Calculated properties

| formula | case | theory | remark | result |
|---|---|---|---|---|
| vacuum-separated ZrO2 (101) slab containing 12 cation planes and constructed from the non-centrosymmetric orthorhombic structure (space group Pca2_1) | c-axis polarization, per 37 Å² cell: 1 extra OH⁻ on the positive side, 1 extra H⁺ on the negative side | one-shot HSE06 on r2SCAN+rVV10 orbitals and geometries | not checked against measurements; rough, as the bare film leaves this phase | H2O uptake energy of the bare film, normalised to the number of charge pairs placed on its faces (negative if favourable) -1.837 eV |
| unsupported (100) nanosheet comprising 8 cationic layers of t-Hf0.5Zr0.5O2 (P42/nmc) | indices based on a 3.6 × 3.6 × 5.2 Å unit cell, alternating Hf/Zr layers, 1 NH substituted for O per 37 Å² on each side | r2SCAN on r2SCAN+rVV10 geometries | not checked against measurements; the bare film is only metastable; it may have no barrier to the lower form; only metastable | E_sub per O replaced by NH (referenced to the clean slab, NH3 consumed, H2O formed, negative if favored) 0.908 eV |
| a free-standing (100) film of 6 cation layers cut from polar orthorhombic (Pca21) HfO2 | polar axis c, with 1 × (3 O replaced by 2 N) on each face per 25 Å² cell | PBEsol on r2SCAN+rVV10 geometries | not checked against measurements; the bare film is only metastable | oxygen-to-nitrogen exchange reaction energy of the bare film with NH3, evolving H2O, per 3 O replaced by 2 N (negative when favoured) 4.798 eV |